1. electron-impact cracking of Co(CO)(NO)(OH₂) gas to Co(CO)(OH₂)⁺ + NO + 2e⁻: PBE0-D3(BJ)//ωB97X-D3(BJ) (remark: not checked against measurements) thermochemical threshold at 0 K 7.82 eV
2. RuSi in Pm3̄m, cubic, C hopping between interstitial positions, at the highest saddle for diffusion in three dimensions, C next to 3 Si and 2 Ru: r²SCAN vibrational quantum of C for the lower of two modes orthogonal to the reaction coordinate (rigid host) 99 meV, higher vibrational energy ħω of C perpendicular to the migration path (host atoms fixed) 103 meV
3. Cl substituting for S beside an empty S site in the other S sublayer of an unsupported 2H-MoS₂ monolayer: rev-vdW-DF2 (remark: a lower bound, as the guest's own compounds aren't counted; not checked against measurements) defect formation energy in the neutral charge state, Mo-rich limit, Cl₂ gas as the Cl reservoir 0.73 eV, defect formation energy in the neutral charge state, S-rich limit, Cl₂ gas as the Cl reservoir 3.40 eV
4. bare Mo(110), Pt atom (bonded to 3 C, and to 3 Mo of the surface) of intact adsorbed Pt(MeCp)Me3, coverage 0.89 per nm²: r2SCAN ΔSCF on r2SCAN+rVV10 geometries (remark: its lab check passed, but had no case like this; partly dissociated, with a bond stretched by over 18%; its calibration, in a metal, may not carry over; less sure for a transition metal in a compound) E_B(Pt 4f7/2) (E_F = 0, calibrated to one experimental line) 72.52 eV
5. underdense amorphous InGaZnO₄ of density 5.53 g/cm³, O atom (bonded to 1 In and 2 Ga at 1.83 to 2.22 Å), defect-free, quenched sample 3: r2SCAN with semicore states (remark: such values missed their lab check; a learned potential made the glass) oxygen-17 quadrupolar coupling C_Q 4.64 MHz
6. gaseous C6H6N (SMILES [NH]c1ccccc1): ωB97M-V//ωB97X-D3(BJ) (remark: not checked against measurements) adiabatic ionization energy (AIE) 7.96 eV
7. Si-C hydrolysis step in acidic wet etching of low-k OSG (modeled by the SiF₃-CH₃ cluster) with aqueous H₃O⁺, 2 further explicit waters, etchant at 1 mol/L, associative path: r2SCAN-D4/SMD//B3LYP-D4 (remark: this method missed its lab check; probably too high, as the hydronium must stay beside the bond) ΔG_RC relative to isolated reactants (T = 25 °C) 35.3 kJ/mol, ΔG_IM relative to the sum of the isolated reactants (adduct intermediate, T = 25 °C) 68.1 kJ/mol, Gibbs energy of the second transition state relative to the separated reactants (Si-O forms, Si-C breaks and 2 H transfers, 25 °C) 167.8 kJ/mol, relative free energy of the product complex (PC) at 25 °C, with the sum of the isolated reactants set to zero -26.2 kJ/mol
8. rutile TiO₂ supercell (8 formula units) containing 2 oxygen vacancies and 2 Mg substituting for Ti, lowest arrangement found, stress-free, space group P1, the ideal rutile cell's axes a ≤ b, single domain at 0 K and fixed strain: GGA-PBEsol (remark: the same calculation in r2SCAN+rVV10 missed its lab check; the rutile cell is probably only metastable; undoped rutile TiO2 comes out much too soft) smallest eigenvalue of the static dielectric tensor 17.6, intermediate principal static relative permittivity 22.9, largest principal zero-frequency dielectric constant 31.4
9. amorphous Si3N4 with 4.3 NH2 and 4.3 NH per nm², reaction C5H7O2* + H2O → Hacac + OH* at a full inhibitor layer of acetylacetone (enol) (bound by Hacac + NH2* → C5H7O2* + NH3; 3.4 per nm²), 1.16 nm² cell, gas at 10 Pa: transition-state theory on HSE06-D3(BJ)//r2SCAN+rVV10 (remark: r2SCAN+rVV10 missed its lab check on layers' densities and losses; a higher saddle may lie on the way; its edge-sharing tetrahedra may be unusually reactive; one patch of a glass that a learned potential made; the loss may only thin the layer; the slab has a lower form) log10 of net reaction events per site per second at 150 °C, disregarding competing reactions -7.5, log10 of net reaction events per site per second at 250 °C, disregarding competing reactions -6.1, log10 of net reaction events per site per second at 350 °C, disregarding competing reactions -5.1, log10 of net reaction events per site per second at 450 °C, disregarding competing reactions -4.4
10. freestanding (0001)-oriented film of wurtzite AlN (P63mc, 6 cation layers thick), 2×2 cell, with 2 × (OH⁻ added on the positive face and H⁺ added on the negative face) per 33 Å² cell: r2SCAN+rVV10 (remark: not checked against measurements) effective coordination number (ECN) in cation layer 1, counting from the positively polarised face 4.1, effective coordination number (ECN) in cation layer 2, counting from the positively polarised face 3.8, effective coordination number (ECN) in cation layer 3, counting from the positively polarised face 3.9, effective coordination number (ECN) in cation layer 4, counting from the positively polarised face 3.9, effective coordination number (ECN) in cation layer 5, counting from the positively polarised face 3.9, effective coordination number (ECN) in cation layer 6, counting from the positively polarised face 3.8
11. monoclinic (P21/c) HfO2 with Dy on 18.8% of the cation sites and compensating vacancies on 4.69% of the O sites, stress-free, one quasi-random Hf26Dy6O61 cell: GGA-PBEsol tr(ε^S)/3 (static, relative) 17.6, smallest principal static relative permittivity, strain-clamped 15.7, intermediate principal static dielectric constant at constant strain 18.1, largest eigenvalue of the static dielectric tensor at fixed strain 19.2
12. gaseous WOF4(OMe2)⁺, doublet, in loosely held pieces, cation of: (dimethyl ether)tetrafluorooxotungsten: ωB97X-D3(BJ) Hirshfeld partial charge on tungsten 1.03 e, lowest Hirshfeld (stockholder) charge at any one fluorine centre -0.22 e, max. Hirshfeld charge on one F atom -0.15 e, net Hirshfeld spin population at the W site 0.00, lowest Hirshfeld spin population on a single F atom 0.00, highest Hirshfeld atomic spin density on any F atom 0.01